First-principles data

We ran PW91 on a sheet of WTiMoS6 (-1% uniaxial strain in its plane, at right angles to a shortest lattice vector) and found that its IP is 6.20 eV.